Computed values

Task: estimate the r2SCAN meta-GGA result for an Si2N• center near the Si4O5N2/Si(001) interface (4.6 Å into the amorphous Si4O5N2 from interface 2, total charge 0, reaction: N• + H2 → N-H + H) (remark: one path at one site in one model; only H's modes are counted; not checked against measurements).
Answer: zero-point correction to the forward barrier (with hydrogen) -0.091 eV, zero-point correction to the forward barrier (with deuterium) -0.064 eV, zero-point correction to the reverse barrier (with hydrogen) -0.035 eV, zero-point correction to the reverse barrier (with deuterium) -0.025 eV, zero-point correction to the reaction energy (with hydrogen) -0.056 eV and zero-point correction to the reaction energy (with deuterium) -0.039 eV

Task: estimate the PBE0-D3(BJ)//ωB97X-D3(BJ) result for the gas-phase protolysis MoO2I2 + CH3OH → MoO2(CH3O)I + HI (remark: the same calculation in ωB97M-V missed its lab check on activation energies).
Answer: activation enthalpy at 298 K (from separated reactants, singlet path) 37.0 kJ/mol

Q: What does transition-state theory on HSE06-D3(BJ)//r2SCAN+rVV10 give for the reaction N-H* + SiH2I2 → N-SiH2I* + HI on a-Si3N4 with 4.3 NH2/nm² and 4.3 NH/nm² (1.16 nm² slab cell, gas phase at 10 Pa) (remark: r2SCAN+rVV10 missed its lab check on sticking probabilities; its edge-sharing tetrahedra may be unusually reactive; one patch of a glass that a learned potential made; the slab has a lower form)?
A: The log10 of the reaction probability per collision (250 °C) is 0.0.

Q: What does HSE06 (relaxed in HSE06) give for substitutional F at the O site in a-InGaZnO with In:Ga:Zn = 2:1:2 (on O site, pre-defect bond distances 1.90 Å to Ga and 2.05/2.05/2.05 Å to Zn, E_C − E_F = 0, w.r.t. ½F2 and ½O2) (remark: a learned potential made the glass; not checked against measurements; one site in one model)?
A: The formation energy (charge +1) is -1.01 eV.

Q: What does scalar-relativistic ωB97M-V give for an isolated pair of neutral Cu and Ag atoms (lowest electronic state found, relative to the separate atoms) (remark: not checked against measurements)?
A: The interaction energy (0.7 Å apart) is 609.6 eV, the interaction energy (0.8 Å apart) is 365.9 eV, the interaction energy (0.9 Å apart) is 228.8 eV, the interaction energy (1 Å apart) is 145.4 eV, the interaction energy (1.1 Å apart) is 92.89 eV and the interaction energy (1.2 Å apart) is 59.28 eV.

Task: estimate the transition-state theory on optB88-vdW//r2SCAN+rVV10 (no better than guessing on published processes) result for the initial uptake of SiH4 with no inhibitor on bare Si0.5Ge0.5(100), with buckled dimers (p(2×2)) versus amorphous SiO2 with 4.1 OH per nm² (precursor pressure of 10 Pa) (remark: r2SCAN+rVV10 missed its lab check on sticking probabilities; first steps on ideal surfaces, not a film's selectivity; one patch of a glass that a learned potential made; the slab has a lower form; this approach missed its lab check on selectivity).
Answer: log10 of the uptake rate on bare SiGe over that on SiO2 (400 °C) 7.0

Task: estimate the harmonic transition-state theory on rev-vdW-DF2 result for Rh(CO)2(ads) → Rh(CO)(ads) + CO(ads) on RhSi(011) with Si termination, MnP structure type, axes b < a < c (remark: this method missed its lab check on barriers).
Answer: log10 of the forward rate constant in s⁻¹ (200 °C) 2.6, log10 of the forward rate constant in s⁻¹ (300 °C) 4.4, log10 of the forward rate constant in s⁻¹ (400 °C) 5.6 and log10 of the backward rate constant in s⁻¹ (300 °C, per site at unit coverages) 9.6

Q: What does HSE06-D3(BJ)//r2SCAN+rVV10 give for the reaction N-H* + SiMe3(NMe2) → N-SiMe3* + HNMe2 (SiMe3(NMe2) = (dimethylamino)trimethylsilane) on aminated (001) surface of monoclinic HfO2 with bridging NH2 and OH densities of 3.8 and 3.8 nm⁻², respectively (1.06 nm² supercell) (remark: r2SCAN+rVV10 missed its lab check on barriers; a lower path may exist; the slab has a lower form)?
A: The activation barrier (from the adsorbed state) is 1.57 eV and the transition-state energy (relative to the separated reactants) is 0.72 eV.

Q: What does LC-ωPBE-D3(BJ)/SMD//B3LYP-D4 give for the hydrolytic cleavage of the Si-Si bond of SiH2(OH)-Si(OH)3 in liquid water (cluster model for Si) (associative mechanism, in pure water, 3 extra water molecules treated explicitly) (remark: this method missed its lab check)?
A: The Gibbs energy of the product complex relative to the separated reactants (25 °C) is -98.1 kJ/mol.

Q: What does r2SCAN meta-GGA give for layer-ordered wurtzite AlN with B on 8.33% of cation sites, all in every second (0001) cation layer (fully relaxed Al44B4N48 supercell) (remark: the same calculation in r2SCAN+rVV10 missed its lab check)?
A: The optical permittivity perpendicular to c is 4.26 and the optical permittivity along c is 4.43.

Task: estimate the r2SCAN+rVV10 result for oxygen-deficient Pb-doped rutile TiO2 (1 Ti-site Pb and 1 O vacancy in 12 f.u.) (most stable of the arrangements considered, mechanically free, symmetry Pm) (remark: not checked against measurements; the rutile cell is partly reconstructed; the rutile cell can't hold a distortion that may lower it).
Answer: share of O in the valence band edge 0.72, share of Pb in the valence band edge 0.21, share of Ti in the valence band edge 0.06, share of Ti in the conduction band edge 0.95 and share of O in the conduction band edge 0.05

Task: estimate the ωB97M-V//ωB97X-D3(BJ) result for gaseous Zr(MeCp)(OMe)⁻ (doublet, anion of: methoxo(methylcyclopentadienyl)zirconium) (remark: a ground state's spin is unsure).
Answer: electronic energy of the quartet relative to the doublet 0.26 eV